| Crystal | System | Theory | Work function (on the atom's side) [eV] |
|---|---|---|---|
| Zr/1T-TiS2 monolayer with one upper-face S monovacancy (one Zr atom, no substrate) | at the site where it settles coming from above, 47 atoms per repeat unit of the sheet | r2SCAN+rVV10 | 4.86 |